compound	symmetry	functional	mean density of states in a window of roughly ±0.4 eV centred on EF [states/eV per atom]	electron spin polarization in an energy window around EF [%]	highest spin magnetic moment among all atomic sites [Bohr magnetons]
tantalum chromium carbide Ta₂CrC₃	P3̄m1, no. 164	r2SCAN	0.286	10.90	2.324